DFT results

We ran scalar-relativistic r²SCAN on an isolated pair of neutral Sc and Sn atoms (lowest electronic state found) and found that its highest occupied molecular orbital energy at a separation of 2 Å is -4.16 eV, its highest occupied molecular orbital energy at a separation of 2.2 Å is -3.78 eV and its highest occupied molecular orbital energy at a separation of 2.4 Å is -4.06 eV.
We ran r²SCAN with semicore states on a Zn atom (bonded to 3 O at 1.86 to 2.01 Å) in reduced-density amorphous InGaZnO4 (ρ = 5.24 g cm⁻³) (defect-free, quenched sample 1) (remark: such values missed their lab check; a learned potential made the glass) and found that its ⁶⁷Zn quadrupole coupling C_Q (eQV_zz/h) is 48.1 MHz.
We ran HISS on Ti_i in monoclinic HfO2 (net spin 0 μB at charge +4 and 1 μB at charge +3) (remark: the host also self-traps holes; such barriers missed their lab check, and real ones can be far lower) and found that its classical hole capture barrier at charge +3 from the configuration coordinate diagram is 0.17 eV and its Marcus barrier for hole capture in charge state +3 is 0.14 eV.
When hexagonal Ba3Ga2Al3 (P6_3/mmc) (r2SCAN structure) is calculated with HSE06 + Boltzmann transport with a constant mean free path (remark: the same calculation in r2SCAN missed its lab check), the apparent carrier concentration from the magnitude of the mean Hall coefficient at 295 K is 0.678 ×10²² cm⁻³ and the Hall mobility per nanometre of carrier mean free path (T = 295 K) is 3.02 cm²/(V s).
We ran harmonic transition-state theory on rev-vdW-DF2 on SiBr3CH3* dissociation to SiBr2CH3* + Br* at the (110) surface of tungsten (remark: this method missed its lab check on barriers) and found that its log10 of the rate constant of the forward reaction in s⁻¹ at 200 °C is 12.3, its log10 of the rate constant of the forward reaction in s⁻¹ at 300 °C is 12.4, its log10 of the rate constant of the forward reaction in s⁻¹ at 400 °C is 12.5, its log10 of the backward rate constant in site⁻¹ s⁻¹ at 300 °C and unit coverages is -10.6 and its common logarithm of the reaction probability per molecule striking the surface from the gas at 300 °C is 0.0.
When the reaction Ta-O + H2 → Ta-H + H-O of one molecule with one Ta-O bond in amorphous-phase Ta2O5 (at one 1.95 Å bond picked as typical, with the attacked Ta bonded to 6 O, and the leaving O to 2 Ta at an angle of 145° to the bond) is calculated with PBE0-D3(BJ) on r²SCAN+rVV10 geometries (remark: not checked against measurements; a learned potential made the glass; the search is unsure in glasses with a metal), the energy of the pre-reaction complex relative to the gas-phase molecule and the bare glass is 0.69 eV.
We ran r²SCAN+rVV10 on rutile TiO2 ((100) film strained 25% of the way to the lattice of SnO2, space group Pnn2) (remark: not checked against measurements) and found that its average bond length at the Ti sites is 1.961 Å, its shortest Ti–X bond (X = any bonded atom) is 1.913 Å, its effective coordination number of Ti is 5.9, its maximum displacement d_max of Ti from its ideal site is 0.07 Å and its maximum displacement d_max of O from its ideal site is 0.03 Å.
We ran ωB97M-V//PBE0-D3(BJ) on the gas-phase reaction Si(NHiPr)(OMe)3 → Si(OMe)3 + NHiPr (remark: not checked against measurements) and found that its DH_298 (bond dissociation enthalpy) is 467.3 kJ/mol, its ΔrG (298 K, 1 bar) is 408 kJ/mol, its ΔrG (500 K, 1 bar) is 365 kJ/mol and its ΔrG (700 K, 1 bar) is 323 kJ/mol.